tetragonal rutile tin(IV) oxide, Nb_Sn–N_O complex, q = 0, point group Cs by r²SCAN → bond length r(N–Nb) in the defect centre 1.863 angstrom, total spin moment m_spin 0 μB